DFT results

Crystal; Symmetry; Case; Method; Result
orthorhombic CoAcC₂; Amm2, orthorhombic; -; r²SCAN; calculated E_gap 0.00 eV
β-V₄As₃; -; -; PBEsol; enthalpy of formation -0.52 eV per atom
tetragonal ordered ZnSe₀.₂₅S₀.₇₅ (102); I4̄2m, tetragonal; -; r²SCAN; E_vac − E_VBM 6.22 eV
monoclinic HgXe₇I₈F₅₆ (021); C2/m, monoclinic; -; r2SCAN+rVV10; surface formation energy 0.20 J m-2
orthorhombic PtTaTe₅; Cmcm, orthorhombic; -; rev-vdW-DF2; cell volume per atom 28.1 Å3/atom
cubic Rh₁₅Y₁₆As (111); Fm3̄m, cubic; -; r²SCAN; surface formation energy 1.39 J m-2
orthorhombic Cu₅PdLa₂ (150); Cmcm, orthorhombic; -; r²SCAN; work function φ 3.27 eV
wolframite-type MoMnO₄ (010); -; -; the study of adsorption in HSE06 (starting from r2SCAN's structures); E_ad of H using HSE06 -0.21 eV
tetragonal Al₄Ga₁₁LuP₁₆; I4̄2m, tetragonal; -; r2SCANh; calculated E_gap 2.34 eV
wurtsalt ZrZnN₂; P3m1, trigonal; temperature: 300; self-consistent phonons (a learned potential corrected by r2SCAN, on DFT's structure as the potential relaxed it when warm); "static frequency of the softest supercell mode at room temperature from SCPH with an r2SCAN-corrected MLIP 57 1/cm; SCPH static frequency of the lowest cell-doubling phonon at room temperature with an r2SCAN-corrected MLIP 57 1/cm; static frequency of the lowest Γ-point optical phonon at room temperature from SCPH with an r2SCAN-corrected potential 97 1/cm; static ω of the lowest optical phonon at Γ (if polar, T = 300 K, SCPH, r²SCAN-corrected ML potential) 97 1/cm; degree of anharmonicity at room temperature with zero-point vibrations included (SCPH, ML potential corrected to r2SCAN) 0.23; equilibrium volume at room temperature (SCPH, r2SCAN-corrected MLIP) 12.40 Å3/atom"
HfCu2Zn; Fm-3m; -; r²SCAN; magnetization M 0.00 μB/atom
cubic SnOsSc₂ (110); Fm3̄m, cubic; slab: large; r²SCAN; "adsorption energy E_ads of H at the r2SCAN level -1.283 eV; E_ads of CO (r2SCAN) -2.87 eV; atomic hydrogen adsorption energy minus CO adsorption energy from the r²SCAN meta-GGA 1.59 eV"
LiSr3Pd; Pnma; -; r²SCAN; "shear modulus of elasticity 6 GPa; Young's modulus 15 GPa"
Ta3Al2C; P4132; (110) surface; r²SCAN; r2SCAN molecular adsorption energy of NH₃ -1.46 eV
rhombohedral Sn₂CaI₆; R3̄m, rhombohedral; -; rev-vdW-DF2; enthalpy of formation -0.90 eV per atom
monoclinic PdGa₃N₂₀O₅₆; C2, monoclinic; -; r2SCAN+rVV10; cell volume per atom 11.9 Å3/atom